Computed values

With DFT (r2SCAN), we obtain for VIr2Zn (P4/mmm, tetragonal) (at 2 GPa) a softest optical mode frequency at q = 0 (negative if unstable) of 87.62 cm⁻¹.
With SevenNet-0 (machine-learned potential), we obtain for MnIrCoPb (F-43m) (at 12 GPa) a softest optical mode frequency at q = 0 (negative if unstable) of 118.1 cm⁻¹.
Calculations on MoNiCu (I4mm) with HISS yield a softest optical mode frequency at q = 0 (negative if unstable) of 162.7 cm⁻¹.
Calculations on TiTa4Mo (C2/m) (+1.5% uniaxial strain along [100], other dimensions held) with EAM (force field) yield a softest optical mode frequency at q = 0 (negative if unstable) of 82.23 cm⁻¹.
Calculations on Ga2AlN3 (C222_1, orthorhombic) with DFT (PBEsol) yield a softest optical mode frequency at q = 0 (negative if unstable) of 178.4 cm⁻¹, an average lattice thermal conductivity at 300 K of 94.39 W/mK and an orientation-averaged phonon thermal conductivity at 300 K for isotopically pure material of 100.7 W/mK.
Calculations on KNa2CdH5 (Immm, orthorhombic) (using the KNa2MgH5 cell parameters) with DFT (PBEsol) yield a softest optical mode frequency at q = 0 (negative if unstable) of 70.23 cm⁻¹, an average high-frequency dielectric constant of 4.372 and a long-wavelength index of refraction (isotropic average) of 2.091.
Calculations on Ba3Sc2Cu2O5Se2 (I4/mmm, tetragonal) (using the Ba3Sc2Cu2O5S2 cell parameters) with SevenNet-0 (machine-learned potential) yield a softest optical mode frequency at q = 0 (negative if unstable) of 44.26 cm⁻¹.
With DFT (PBEsol), we obtain for Sr3InPO3 (P63/mmc) a softest optical mode frequency at q = 0 (negative if unstable) of -203.5 cm⁻¹.
With PET-MAD-S 1.6 (machine-learned potential), we obtain for In2Al2P3Sb (R3m, rhombohedral) (using the Ga2Al2P3Sb cell parameters) a softest optical mode frequency at q = 0 (negative if unstable) of 24.93 cm⁻¹.
With rVV10, we obtain for SnBr2I2 (C2/c, monoclinic) a softest optical mode frequency at q = 0 (negative if unstable) of 20.64 cm⁻¹.
Calculations on CaMg5As4 (P-3m1, trigonal) (biaxially strained by -4.5% in the (10-10) plane) with DFT (PBEsol) yield a softest optical mode frequency at q = 0 (negative if unstable) of 72.87 cm⁻¹.
Calculations on In6PAs4Sb (P3m1, trigonal) with DFT (PBEsol) yield a softest optical mode frequency at q = 0 (negative if unstable) of 24.84 cm⁻¹, an average lattice thermal conductivity at 300 K of 9.928 W/mK, a lattice contribution to the thermal conductivity normal to the c axis at 300 K of 11.14 W/mK and an orientation-averaged phonon thermal conductivity at 300 K for isotopically pure material of 9.949 W/mK.
With hybrid DFT (HSE06), we obtain for NaRa2O6Br (Fm-3m) (-1.5% biaxial strain in the (001) plane, other dimensions held) a softest optical mode frequency at q = 0 (negative if unstable) of 94.29 cm⁻¹.
Calculations on Li4ZrS4 (I-42m, tetragonal) with optB88-vdW yield a softest optical mode frequency at q = 0 (negative if unstable) of 116.8 cm⁻¹.
With PET-OMat-S (machine-learned potential), we obtain for Ca2CdSeO6 (R-3, rhombohedral) a softest optical mode frequency at q = 0 (negative if unstable) of 120.3 cm⁻¹.
With r2SCAN+D3(BJ)-ATM, we obtain for 2H-YCuO2 (P6_3/mmc, hexagonal) (under uniaxial strain of +0.8% in the [0001] direction) a softest optical mode frequency at q = 0 (negative if unstable) of 40.08 cm⁻¹, an average high-frequency dielectric constant of 4.641, a long-wavelength index of refraction (isotropic average) of 2.154 and a birefringence (ne − no) of -0.151.